Simulation summary

## ScBi<sub>4</sub>Se<sub>7</sub> in P-3m1, No. 164
r2SCAN+SOC results
remark: doubtful: it includes the strain energy of another functional's geometry
formation energy from the elements: -0.59 eV/atom

## PbCdSe<sub>2</sub> in C2/m, No. 12
OFR2 results
remark: doubtful: it includes the strain energy of another functional's geometry
formation energy from the elements: -0.59 eV/atom

## γ′-Co<sub>4</sub>N
TM results
formation energy from the elements: 0.07 eV/atom

## Nb<sub>2</sub>SiSTe in P3m1, No. 156
r2SCAN+D3(BJ) results
formation energy from the elements: -0.63 eV/atom

## Fe<sub>4</sub>Ni<sub>2</sub>GaPb in P-4m2, No. 115
GGA-PBEsol results
formation energy from the elements: 0.07 eV/atom

## TlNbO<sub>4</sub> in P2/c, No. 13
r²SCAN results
formation energy from the elements: -2.09 eV/atom

## Ag<sub>4</sub>Sn in R-3m, No. 166
HSE results
formation energy from the elements: 0.07 eV/atom

## Mg<sub>5</sub>Cd<sub>3</sub> in Cmmm, No. 65
MACE-MPA-0 (machine-learned potential) results
formation energy from the elements: -0.08 eV/atom

## TiAu<sub>4</sub> in I4/m, No. 87
r²SCAN results
formation energy from the elements: -0.31 eV/atom

## Lu<sub>3</sub>Ni<sub>2</sub>Cd<sub>2</sub>Ga<sub>4</sub> in Pmmn, No. 59
GGA-PBE results
formation energy from the elements: -0.36 eV/atom

## Ti5Mo in P-3m1
MS0 results
formation energy from the elements: 0.05 eV/atom

## Al3PBi2 in P4/mmm
GGA-PBEsol results
formation energy from the elements: 0.14 eV/atom